First-principles data

According to r2SCAN, InPd<sub>4</sub>Y<sub>5</sub> (1 0 1) (P4/mmm) (d<sub>slab</sub> = 10.3 Å) has a near-Fermi-level density of states (DOS, window half-width ≈ 0.2 eV) of 0.575 states/eV per atom.
At the PET-OMat-S (machine-learned potential) level, Au<sub>2</sub>PdCo<sub>3</sub>Y<sub>6</sub>C<sub>3</sub> (C2/m) shows a K<sub>0</sub> of 112 GPa.
According to r2SCANh, a vanadium-on-Cd substitution in Cd<sub>2</sub>GeAs<sub>4</sub> (Pnma) (1 of 8 replaced) (remark: doubtful: the k-points may have missed a band edge, or a crossing of bands) has a calculated max. energy gap near E<sub>F</sub> of 1.027 eV and a calculated HOMO-LUMO energy gap ΔE<sub>HL</sub> of 1.027 eV.
According to r2SCAN, neutral Hf<sub>Na</sub> (site 1 of 2) in Na<sub>2</sub>GeHfSe<sub>4</sub> (P2/m) (32 atoms per supercell) has a mean outward displacement of first-shell atoms from the defect site of -0.197 Å and a displacement d<sub>max</sub> of the most displaced host atom of 0.259 Å.
At the PET-OMat-S+D3(BJ) (machine-learned potential) level, Rb2LiCrBr6 (P-3m1) shows an E<sub>f</sub> of -1.6 eV/atom.
At the HISS level, SnTiS<sub>4</sub> (0 1 0) (P2<sub>1</sub>/c) (d<sub>slab</sub> = 9.2 Å) (remark: doubtful: it includes the strain energy of another functional's geometry) shows a surface formation energy of -0.4 J/m².
According to revM06, Cl<sub>O</sub> in ZnIrBa<sub>2</sub>O<sub>6</sub> (Fm-3m) (1 of 18 replaced) (remark: not the ground state; doubtful: the moment doesn't fit the electron count, so bands are partly filled on this k-mesh) has a calculated max. energy gap near E<sub>F</sub> of 0.255 eV, a calculated HOMO-LUMO energy gap ΔE<sub>HL</sub> of 0.000 eV, a net spin magnetization integrated over the cell of 7.5 μB and a maximum site-projected spin moment of 1.752 μB.
According to PBEsol, Al<sub>Ge</sub> (next to 3 Ir and 6 Mg) in IrMgGe (P-62m) (1 of 9 replaced) has a substitution energy of 0.2 eV.
At the r2SCAN level, Mo<sub>Nb</sub> in PdFe<sub>2</sub>Nb<sub>8</sub>Sb<sub>4</sub> (C2) (1 of 16 replaced) shows a substitution energy of 0.7 eV.
At the r2SCAN level, GaY<sub>6</sub>Sb<sub>2</sub> (10-10) (P-62m) (d<sub>slab</sub> = 7.1 Å) shows an electron work function of 3.1 eV.
At the BEEF-vdW level, Si<sub>P</sub> (site 1 of 2) in Y<sub>5</sub>P<sub>4</sub>Sb (R-3m) (1 of 12 replaced) (remark: doubtful: it includes the strain energy of another functional's geometry) shows a substitution energy of 2.4 eV.
At the r2SCAN+D3(BJ)-ATM level, 4H-Ge shows a calculated max. energy gap near E<sub>F</sub> of 0.263 eV and a calculated HOMO-LUMO energy gap ΔE<sub>HL</sub> of 0.263 eV.
According to LDA, Ti<sub>2</sub>ScYO<sub>7</sub> (C2) (remark: doubtful: it includes the strain energy of another functional's geometry) has an E<sub>f</sub> of -3.6 eV/atom.
According to BEEF-vdW, Al<sub>Ni</sub> in BiNiF<sub>5</sub> (C2/c) (1 of 4 replaced) (remark: not the ground state) has a net spin magnetization integrated over the cell of 5 μB and a maximum site-projected spin moment of 1.490 μB.
According to r2SCAN, neutral Cu<sub>Y</sub> (12-fold site) in Cu<sub>2</sub>AgY<sub>5</sub> (I4/mcm) (pure-element reservoirs, 32-atom supercell) has a formation energy E<sub>f</sub> of 1.0 eV.
At the HSE06 level, neutral Va<sub>Pb</sub> (next to 6 Se) in Pb<sub>5</sub>MgS<sub>2</sub>Se<sub>4</sub> (P-1) (pure-element reservoirs, 36-atom supercell) (remark: doubtful: it includes the strain energy of another functional's geometry) shows a formation energy E<sub>f</sub> of 2.3 eV.
According to HSE06, a (110)-oriented slab of AgYMg<sub>2</sub> (~7 Å thick) has a near-Fermi-level density of states (DOS, window half-width ≈ 0.2 eV) of 0.632 states/eV per atom.
According to SCAN+rVV10, CaNaClBr<sub>2</sub> (1 0 0) (Cmcm) (d<sub>slab</sub> = 8.2 Å) (remark: doubtful: it includes the strain energy of another functional's geometry) has a surface formation energy of 0.5 J/m².
At the PBEsol level, the (11-20) surface of SrAuBi (P-6m2) (9.5 Å film) shows an electron work function of 3.4 eV.
According to r2SCAN, ZnCuBa<sub>2</sub> (10-10) (P6<sub>3</sub>/mmc) (d<sub>slab</sub> = 3.9 Å) has an electron work function of 2.7 eV.
At the HSE06 level, Ir<sub>2</sub>Si (1 0 0) (Pnma) (d<sub>slab</sub> = 5.3 Å) shows an electron work function of 5.2 eV.
According to PBEsol+DMFT, a vanadium-on-Sb substitution (3-fold site) in stibnite Sb<sub>2</sub>S<sub>3</sub> (Pnma) (V doping level: 12.5%) has a maximum long-time d-shell magnetic moment in the paramagnetic phase of 2.109 μB and a max. instantaneous d moment of 2.405 μB.
At the r2SCAN+SOC level, the (110) surface of YTi2Rh3 (P4/mmm) (8.7 Å film) (remark: doubtful: it includes the strain energy of another functional's geometry) shows a surface formation energy of 1.6 J/m².
At the PBEsol level, VWO<sub>4</sub> (P-42<sub>1</sub>m) shows a near-Fermi-level density of states (DOS, window half-width ≈ 0.4 eV) of 0.417 states/eV per atom.
At the HSE06 level, neutral H<sub>i</sub> in Zn<sub>5</sub>Cd<sub>2</sub>S<sub>7</sub> (R3m) (42 atoms per supercell) (remark: doubtful) shows a net spin magnetization integrated over the cell of 0.500 μB and a maximum site-projected spin moment of 0.114 μB.
At the PBEsol level, SnTi<sub>4</sub>N<sub>2</sub>O (11-20) (P-6m2) (d<sub>slab</sub> = 7.6 Å) shows a near-Fermi-level density of states (DOS, window half-width ≈ 0.2 eV) of 0.634 states/eV per atom.
According to PBEsol, CoHfGe (0 0 1) (Pnma) (d<sub>slab</sub> = 10.7 Å) has a near-Fermi-level density of states (DOS, window half-width ≈ 0.2 eV) of 0.906 states/eV per atom.
At the PBEsol+DMFT level, a neutral N vacancy (site 2 of 3) in Ca2MnWN4 (Pmn21) (32-atom cell) shows a maximum long-time d-shell magnetic moment in the paramagnetic phase of 4.685 μB and a max. instantaneous d moment of 4.721 μB.
According to PBEsol, L10 RhV (1 1 0) (d<sub>slab</sub> = 3.8 Å) has a near-Fermi-level density of states (DOS, window half-width ≈ 0.2 eV) of 1.446 states/eV per atom.
At the r2SCAN level, CSiGe2 (Pmn21) shows a calculated band gap E<sub>g</sub> of 0.0 eV.
At the MS2 level, AlInN<sub>2</sub> (Pm) shows a calculated max. energy gap near E<sub>F</sub> of 1.173 eV and a calculated HOMO-LUMO energy gap ΔE<sub>HL</sub> of 1.173 eV. Measurements on Al0.5In0.5N (alloy, wurtzite, P63mc) find an optical gap of 2.56 eV (film, sputtered on sapphire, degenerate n-type 10^20-10^21 cm-3, Burstein-Moss shifted).
At the r2SCAN+D3(BJ) level, a neutral Sb vacancy (site 1 of 3) in Sb3AsTe3 (C2/m) (42-atom cell, from the pure elements) shows a formation energy E<sub>f</sub> of 1.5 eV.